DFT results

## monoclinic CaSnZnCdO4 in Pm, No. 6
r2SCAN+rVV10 results
remark: doubtful: it includes the strain energy of another functional's geometry
excess enthalpy over a mechanical mixture of Pmm2 CaSnZn2O4 and Pmm2 CaSnCd2O4: -39.13 meV per atom